Calculated properties

CdMg3O4 (space group #31), Hg replacing Cd (HgCd), 1-in-4 replacement; PET-OMat-S (machine-learned potential); ΔE_sub: 1.66 eV
GaPO2S2 (space group #1), As replacing P (AsP), 1-in-6 replacement; HSE06; lattice parameter along the a axis: 5.177 Å; cell parameter along the b axis: 5.423 Å; c: 5.475 Å; avg. dopant–NN distance (2 neighbors): 1.694 Å; relative variation of the volume per atom: 1.101 %
SiGeSb2Se6 (space group #146); rev-vdW-DF2; average volume per atom: 26.6 Å³ per atom
BaBS3 (space group #1), Y replacing Ba (YBa) (10-fold site), 1-in-6 replacement; RS-DDH; calculated largest Eg near the Fermi energy: 1.942 eV; calculated energy gap between occupied and unoccupied states: 0.985 eV; net spin magnetic moment per cell: 1 μB; largest local spin magnetic moment μ_spin: 0.114 μB
HfPt2Au (space group P4/mmm), (110) surface, 4.9 Å film; PBEsol; surface formation energy: 1.46 J/m2
Cu5NiPt2(11-20) (space group #160), 3.9-Å-thick slab; optB88-vdW; DOS within ~0.2 eV of EF: 0.910 states/eV per atom; DOS spin polarization near EF: -35.21 %; largest local spin magnetic moment μ_spin: 0.773 μB
BaPdAg2In4 (space group R-3m), (10-10) surface, 4.0 Å film; r2SCAN; DOS within ~0.2 eV of EF: 0.640 states/eV per atom
PtLuAs (space group #194), Al replacing Pt (AlPt), 1-in-12 replacement; r²SCAN+rVV10; DOS within ~0.4 eV of EF: 0.244 states/eV per atom